DFT results

1. (0001) PdAu12In6 surface (space group R-3), d_slab = 8.0 Å: HSE06 (remark: doubtful: it includes the strain energy of another functional's geometry) surface energy γ 0.5 J/m^2
2. Y2ScAs2 (space group P4/mbm), neutral yttrium vacancy defect, cell size N_atoms = 30: r²SCAN average displacement of first-nearest-neighbor atoms away from the defect site -0.049 Å, maximum host-atom displacement 0.353 Å
3. ordered Cd0.5Zn0.5O (space group I-42d): r²SCAN cell parameter a 4.872 Å, lattice parameter c 9.319 Å
4. (100) MnCo surface (space group Pmma), d_slab = 9.7 Å: LDA (VWN) (remark: doubtful: it includes the strain energy of another functional's geometry) surface energy γ 3.5 J/m^2
5. (11-20) V4InC2Sb surface (space group P-6m2), d_slab = 4.6 Å: HSE06 average DOS within approximately ±0.2 eV of the Fermi level 0.476 states/eV per atom
6. Y6Al2N (space group Fm-3m), neutral nitrogen vacancy defect, 36 atoms per supercell, pure elements as reference: PBEsol defect formation enthalpy ΔHf 4.2 eV
7. LaSc3O6 (space group R3), zirconium incorporated on the lanthanum sublattice, 1/4 substitution: HSEsol computed largest gap near EF 4.394 eV, computed highest occupied to lowest unoccupied eigenvalue gap 1.383 eV, total magnetization of the cell 1 μB, largest local spin magnetic moment μ_spin 0.333 μB
8. ordered Ga6Te1.5Se1.5S2 (space group P2/m): vdW-DF2 average DOS within approximately ±0.4 eV of the Fermi level 0.335 states/eV per atom
9. ordered CdSiAs0.5P1.5 (space group C2): LDA mh* (harmonic average over directions) 0.212 m_e
10. ordered Mg0.4Zn0.6S0.8Te0.2 (space group R3m): r²SCAN CBM effective mass 0.21 m_e
11. ScPdCuSn (space group F-43m), neutral palladium-on-copper antisite, 32 atoms per supercell, pure elements as reference: vdW-DF2 (remark: doubtful: it includes the strain energy of another functional's geometry) defect formation enthalpy ΔHf -0.6 eV
12. Mg2Co3Ga, (10-10) surface slab, ~8 Å thick, indexed on the ordered crystal's axes: PBEsol computed bandgap energy 0.0 eV
13. (100) ordered InP0.4As0.6 surface (space group I-4m2), d_slab = 8.5 Å: HSE06 ionization potential 5.4 eV
14. (11-20) MgSc2Au4In surface (space group R-3m), d_slab = 9.4 Å: PBEsol average DOS within approximately ±0.2 eV of the Fermi level 0.626 states/eV per atom
15. UIrSi3 (space group I4mm), (100) surface, 4.1 Å film: r²SCAN average DOS within approximately ±0.2 eV of the Fermi level 0.551 states/eV per atom, near-EF spin polarization 21.05 %, largest local spin magnetic moment μ_spin 2.394 μB
16. K2HgSiTe4 (space group I-42m), bismuth incorporated on the mercury sublattice, 1/4 substitution: HSE06 computed largest gap near EF 1.453 eV, computed highest occupied to lowest unoccupied eigenvalue gap 0.000 eV